Computed values

When Hf₃Ir₆LuY₂ (space group Immm) is calculated with HSE, the atomic volume is 18.3 Å^3/atom.
When Te₄V₅ (space group I4/m) (at 6 GPa) is calculated with PBEsol+DMFT (remark: doubtful: the result may owe much to the strain of another method's geometry), the largest local d moment surviving at long times in the paramagnet is 0.482 μB, the maximum instantaneous local moment of a d shell is 1.933 μB and the quasiparticle mass renormalization is 1.676.
We ran PET-MAD-S 1.6 (machine-learned potential) on As₃Lu₃P₂SbSc₃ (space group Cm) and found that its ΔEf is -1.58 eV/atom.
We ran r²SCAN on Pt4CoAl5 (space group P4/mmm) (on the lattice of Rh4CoAl5) and found that its total magnetic moment per atom is 0.08 μ_B/atom.
We ran r²SCAN on HfMgPd₂ (space group Cmmm) and found that its mass per unit volume is 10.02 g/cm³, its mean NN distance is 2.795 angstrom, its unit cell dimension a is 6.618 angstrom, its cell length b is 13.17 angstrom, its unit-cell parameter c is 3.162 angstrom and its mean bond length between the Hf site and its 14 nearest neighbours is 2.991 angstrom.
We ran r²SCAN+D3(BJ) on C₁₆H₈S₃ (space group P2₁2₁2₁) and found that its calculated electronic band gap is 2.96 eV.
When NbSbTi (space group P4/nmm) is calculated with HSEsol+SOC, the calculated electronic band gap is 0.00 eV.
We ran GGA-PBEsol on Au₂CuP (space group P4/mmm) and found that its atomic volume is 15.1 Å^3/atom.
When Ba₂O₆PdZr (space group Fm3̄m) is calculated with r²SCAN (remark: doubtful), the hole effective mass (harmonic mean over directions) is 2.603 m_0.
When SrLaAgS2Se (space group Cmcm) is calculated with HSE, the atomic volume is 26.5 Å^3/atom.
We ran SG4 on Bi₃NiPt (space group P2₁/m) (-1.5% uniaxial strain along [001]) and found that its density of states N(E) averaged over approximately EF ± 0.2 eV is 0.539 states/eV per atom.
When BGe₂Mn₆ (space group P6̄2m) (+1.5% uniaxial strain along [11-20]) is calculated with DFT-LDA, the total magnetic moment per atom is 1.66 μ_B/atom.
We ran PET-OMat-S (machine-learned potential) on Pt₅Zn (space group P4/mmm) and found that its bulk modulus is 218 GPa.
When SrLu2HfO6 (space group R-3) is calculated with r²SCAN, the hole effective mass (harmonic mean over directions) is 3.257 m_0, the modulus of rigidity (Hill average) is 66.02 GPa, the polycrystalline Young's modulus (Hill) is 168.6 GPa, the single-crystal elastic constant C11 is 252.3 GPa and the single-crystal elastic constant C12 is 106.1 GPa.
We ran MACE-MPA-0 (machine-learned potential) on MgVIr4Ga2 (space group P4/mmm) and found that its atomic volume is 14.2 Å^3/atom.
When Mo₂O₇Y₂ (space group Fd3̄m) is calculated with TASK, the density of states N(E) averaged over approximately EF ± 0.4 eV is 0.205 states/eV per atom, the DOS spin polarization near EF is 100 % and the highest spin moment of any atom is 1.886 μB.
When Pd₄Sc₃Ti (space group I4/mmm) (+2% biaxial strain in the (001) plane) is calculated with r²SCAN, the strain along the (001) plane normal is -2.357 %.
We ran HSE on pyrite-type N₂Si (-2.4% uniaxial strain along [001]) and found that its calculated lowest direct bandgap is 7.377 eV, its elastic strain energy is 10.82 meV/atom and its uniaxial stress σ (positive in tension) is -20.40 GPa.
We ran DFT-LDA on CIN (space group Pmmn) and found that its atomic volume is 24.6 Å^3/atom.
When Al₅LaMn₂ (space group I4/mmm) is calculated with GGA-PBEsol, the density of states N(E) averaged over approximately EF ± 0.4 eV is 0.630 states/eV per atom and the highest spin moment of any atom is 2.210 μB.
We ran r²SCAN on Al₆Cu (space group I4/mmm) (-0.75% biaxial strain in the (001) plane) and found that its strain along the (001) plane normal is 0.906 %.
As measured, Na2O (α, cubic) has a formation enthalpy of -418 kJ/mol (298 K). We ran HSE on Na2O (space group R-3m) and found that its ΔEf is -1.11 eV/atom.
We ran rVV10 on LiHfRhPb (space group F-43m) and found that its ΔEf is -0.40 eV/atom.
We ran r²SCAN+D3(BJ) on BrI₂NbO (space group C2/m) (+1% biaxial strain in the (010) plane, other dimensions held) and found that its mean NN distance is 2.377 angstrom, its shortest center-to-vertex distance in the Nb coordination polyhedron is 1.929 angstrom and its first-shell Nb bond distance (max.) is 1.929 angstrom.